DFT results

[ωB97M-V//ωB97X-D3(BJ)] gas-phase dissociation Hf(OMe)4(SMe2)⁻ (in loosely held pieces) → Hf(OMe)3(SMe2) + OCH3⁻ (remark: not checked against measurements): dissociation energy at 0 K = 3.73 eV
[r²SCAN] monoclinic ZrO₂, Tc on the Zr site (Tc_Zr), q = +3 (remark: such values missed their lab check, which had only other elements): initial-state Zr 3d binding-energy shift from the perfect crystal (one atom 3.4 Å from the defect's centre) = 0.64 eV, initial-state Zr 3d binding-energy shift from the perfect crystal (mean over 2 atoms 3.5 Å from the defect's centre, the 3rd highest in value of 3 sorts there) = 0.47 eV, initial-state Zr 3d binding-energy shift from the perfect crystal (one atom 3.5 Å from the defect's centre, the 2nd highest in value of 3 sorts there) = 0.53 eV, initial-state Zr 3d binding-energy shift from the perfect crystal (one atom 3.5 Å from the defect's centre, the highest in value of 3 sorts there) = 0.59 eV, initial-state Zr 3d binding-energy shift from the perfect crystal (one atom 3.6 Å from the defect's centre, the lower in value of 2 sorts there) = 0.39 eV, initial-state Zr 3d binding-energy shift from the perfect crystal (one atom 3.6 Å from the defect's centre, the higher in value of 2 sorts there) = 0.49 eV